Calculated properties

Crystal  Symmetry  System  Functional  Remark  Result
clean (111) surface of copper  -  bis(ethylcyclopentadienyl)ruthenium adsorbed on a full inhibitor layer of benzotriazole (bound by benzotriazole → C6H4N3* + ½ H2; 4.7 per nm²), surface cell area 1.48 nm², p = 10 Pa  transition-state theory on rev-vdW-DF2//r2SCAN+rVV10  not checked against measurements; with estimated vibrations  log₁₀ of the equilibrium fractional surface coverage of the undissociated molecule at 250 °C, reactions excluded -10.1
[NbOCl2(OH)2(H2O)]- in aqueous media  -  distorted octahedron, spin multiplicity 1  ωB97M-V/SMD//B3LYP-D4 with no outer waters  -  smallest Wiberg bond order among the Nb–Cl bonds 0.56; maximum Nb–Cl Wiberg bond index 0.57; niobium–oxo Wiberg bond order (WBO) 1.83; Nb–hydroxido Wiberg BO 0.83; Nb–OH2 Wiberg bond index 0.15
molybdenum  Im-3m  substitutional Ni on the Mo site at the 1/2⟨111⟩ 71° mixed dislocation, b = 1/2⟨111⟩, ξ ∥ ⟨111⟩, (110) glide plane, defect repeated periodically every 8.1 Å along the line  DFT-PBEsol  -  shortest interatomic distance to Ni in the bulk crystal 2.71 Å; Löwdin atomic charge on Ni (bulk) 0.43 e
tungsten  Im-3m  constant hydrostatic P = 4 GPa, tension ∥ [111], other σij relaxed, σ and ε referenced to the state under P alone  DFT (r2SCAN)  -  lateral strain ε_lat parallel to [1-10] at 30% axial extension -7.1 %
splitting of a free HfCl2Br2 molecule into neutral HfClBr2 and Cl fragments  -  -  CCSD(T)//ωB97X-D3(BJ)  not checked against measurements  bond dissociation energy at 0 K 5.19 eV
the reaction AlH(CH3)2* → AlH(CH3)* + CH3* on Al/Ni-terminated NiAl(110) precovered with 8.5 CO per nm²  -  0.94 nm² cell  optB88-vdW//rev-vdW-DF2  the same calculation in rev-vdW-DF2 missed its lab check on clean surfaces' barriers; the layer rearranges into a higher form than its reference, and a lower one may exist  reverse reaction barrier with respect to separately adsorbed products 0.32 eV
the gas-phase dissociative electron attachment e⁻ + Hf(MeCp)Me(OMe) → HfMe(OMe)⁻ + MeCp  -  -  r2SCAN-D4//ωB97X-D3(BJ)  not checked against measurements  thermochemical reaction threshold ΔE(0 K) 4.06 eV
amorphous InZnO_x (In/Zn = 1/3)  -  In atom (bonded to 6 O; 2.64 Å from the defect) at interstitial H (charge -1; as H on metal; nearest metals Zn at 1.7 Å, Zn at 1.7 Å, In at 2.6 Å, Zn at 2.8 Å and Zn at 3.0 Å)  HSE06 on r2SCAN geometries  such values missed their lab check, which had only other elements; a learned potential made the glass; usually not the lowest form at this charge; includes a lasting rearrangement of the glass; the sign means little, as η is near 1  ¹¹⁵In quadrupolar coupling constant C_Q -210 MHz
isolated Sr adatom on free-standing graphene containing a Stone-Wales defect  -  -  rev-vdW-DF2 on r2SCAN+rVV10 geometries  not checked against measurements  trans-sheet penetration energy barrier measured from the as-landed position 9.99 eV
F adsorbed on clean Si(100)-p(2×2) with tilted dimers, 10.2 atoms/nm²  -  removal of one surface atom as SiF4(g), cell area 1.18 nm²  HSE06//r2SCAN+rVV10  not checked against measurements; a rebuilt layer, which a real surface needn't reach; an upper bound  energy cost of removal at the easiest site found, with any ligands abstracted from the surface 2.75 eV
non-crystalline In–Ga–Zn oxide with [In]:[Ga]:[Zn] = 4:2:3  -  O atom (bonded to 2 In and 1 Ga; 3.72 Å from the defect) at interstitial H (charge +1; as a hydroxyl; nearest metals Zn at 2.3 Å, In at 2.4 Å, Ga at 2.5 Å, Zn at 2.7 Å and In at 3.0 Å)  HSE06 on r2SCAN geometries  such values missed their lab check; a learned potential made the glass; includes a lasting rearrangement of the glass  ¹⁷O C_Q 4.28 MHz
hydrolytic cleavage of the germanium–oxygen bond of the GeO2 model compound Ge(OGeH3)(OH)2-OGeH3 by H2O in an aqueous medium  -  3 additional explicit water molecules, pure water, associative mechanism  LC-ωPBE-D3(BJ)/SMD//B3LYP-D4  this method missed its lab check  free energy of the pre-reaction complex with respect to the isolated reactants at 25 °C 15.5 kJ/mol; Gibbs energy change from the separated reactants to the first intermediate (adduct) at 25 °C 37.6 kJ/mol; relative Gibbs energy of the adduct INT2 (25 °C, separated reactants as zero) 67.4 kJ/mol; ΔG(separated reactants → adduct IM3) at 25 °C 38.6 kJ/mol; relative Gibbs energy of TS4 (Ge-O bond breaking, 25 °C, separated reactants set to zero) 42.3 kJ/mol; free energy of the product complex with respect to the isolated reactants at 25 °C 17.8 kJ/mol
polar o-Hf0.5Zr0.5O2 with 9.38% of the cations replaced by Ce  -  0 GPa, Zr15Hf14Ce3O64 quasirandom supercell, single configuration  r2SCAN+rVV10  not checked against measurements  computed band-gap energy (counting any defect levels) 2.34 eV
non-crystalline In–Ga–Zn oxide with [In]:[Ga]:[Zn] = 2:1:3  -  O atom (neighbours Ga at 1.90 Å (which has 5 O), Zn at 2.09 Å (5 O), In at 2.10 Å (5 O), Zn at 2.12 Å (4 O); 3.79 Å from the defect) at interstitial H (charge -1; as H on metal; nearest metals Zn at 1.6 Å, Zn at 1.9 Å, Zn at 2.8 Å, Zn at 3.0 Å and In at 3.1 Å)  LAK ΔSCF on r2SCAN geometries  not checked against measurements; a learned potential made the glass; the structure isn't a minimum in HSE06; usually not the lowest form at this charge; without the cell's charged background, about 0.2 eV higher per unit of positive charge  ΔBE(O 1s) relative to the O mean in the defect-free film -0.05 eV
non-crystalline In–Ga–Zn oxide with [In]:[Ga]:[Zn] = 2:2:1  -  In atom (bonded to 6 O; 3.36 Å from the defect) at interstitial H (charge -1; as H on metal; nearest metals Zn at 1.8 Å, In at 1.8 Å, Ga at 2.5 Å, Ga at 3.1 Å and In at 3.2 Å)  HSE06 on r2SCAN geometries  such values missed their lab check, which had only other elements; a learned potential made the glass; usually not the lowest form at this charge  ¹¹⁵In quadrupolar coupling constant C_Q 136 MHz
amorphous In2O3  -  O atom (bonded to 4 In at 2.11 to 2.37 Å), defect-free, quenched sample 2  HSE06 on r2SCAN geometries  such values missed their lab check; a learned potential made the glass  ¹⁷O C_Q 1.97 MHz
rock-salt tantalum monocarbide  -  -  RPBE + Boltzmann transport  the same calculation in r2SCAN missed its lab check; the phonons aren't converged; the mean free path is too short for Boltzmann transport to be reliable  carrier mean free path of the electrons at 295 K, as the ρλ product over the electron-phonon resistivity 3.87 nm; current-weighted electron mean free path at 295 K 3.99 nm
amorphous HfO2 surface bearing 6.7 OH groups per nm²  -  dimethylbis(methylcyclopentadienyl)hafnium adsorbed on a full inhibitor layer of (dimethylamino)trimethylsilane (bound by SiMe3(NMe2) + H* → SiC3H9* + C2H7N; 2.5 per nm²), supercell area of 1.19 nm²  HSE06-D3(BJ)//r2SCAN+rVV10  not checked against measurements; one patch of a glass that a learned potential made  adsorption energy of the intact molecule, negative when bound -0.90 eV
La-doped layered hexagonal GaN (16.7% of cation sites, layers held flat)  -  lattice-matched in plane to wurtzite (0001), biaxially strained by -3%, one SQS supercell (Ga40La8N48)  r2SCAN+rVV10  -  cell volume per cation 27.87 Å³; axial ratio c/a 1.940; mean biaxial stress (tension positive) -1.8 GPa
polar orthorhombic ZrO2 (space group Pca2_1) with 12.5% of the cations replaced by Sc and 12.5% by Nb  -  fully relaxed, one Zr24Sc4Nb4O64 special quasirandom structure (SQS), single-domain, x_1 along the long axis and x_3 along P, with P referenced to fluorite  DFT (r2SCAN)  not checked against measurements  piezoelectric tensor component d33 -1.9 pm/V; piezoelectric tensor component d31 -7.4 pm/V; piezoelectric tensor component d32 -3.2 pm/V; piezoelectric tensor component d15 -6.0 pm/V; piezoelectric tensor component d24 9.2 pm/V; d33,f (clamped film, along c) -4.48 pm/V
dissociative electron ionisation of an isolated CuCl(PH3) molecule into CuCl⁺, neutral PH3 and 2 outgoing electrons  -  -  B2GP-PLYP-D3(BJ)//ωB97X-D3(BJ)  not checked against measurements  thermochemical reaction threshold ΔE(0 K) 12.00 eV
GaAs(110) clean surface  -  reaction AsH3(g) → AsH2* + H* (dissociative adsorption; AsH2 goes to the Ga atom and H to the As atom) at two top atoms that surface each other across a trough (bare Ga and bare As), surface supercell of 1.35 nm²  HSE06-D3(BJ)//r2SCAN+rVV10  not checked against measurements  ΔE_ads before reaction (negative if bound) -0.84 eV; reaction energy relative to the separated reactants -0.61 eV
MgO  Fm-3m  S on O's site, neutral, 1e20 defects/cm³, 300 K, relaxation-time approximation  HSE06 (partly with r2SCAN force constants) + T-matrix and Boltzmann transport  the same calculation in r2SCAN missed its lab check  phonon frequency at 50% cumulative lattice thermal conductivity 5.4 THz; phonon mean free path at 50% cumulative thermal conductivity 41 nm
vitreous AlN  -  one Ne atom, passing through the bottleneck of one cell (ring of 4 Al and 4 N), centred 1.85 Å from the nearest atom of the undeformed glass, tightest contact Ne to Al at 1.99 Å  rev-vdW-DF2 on r2SCAN+rVV10 geometries  not checked against measurements; a learned potential made the glass; bonds of the glass change; counted from a lower form of the glass  energy barrier for diffusion along the easiest path through the glass (highest point minus lowest-energy site) 2.83 eV